GGA-PBEsol gives AlCoLa3S7 (space group P63) (FM spin arrangement) (remark: doubtful) a formation energy per atom of -1.70 eV per atom.
HSE gives CdO (space group P3m1) a theoretical E_gap of 1.06 eV. Experimentally, CdO (Fm-3m) has an optical gap of 2.5 eV.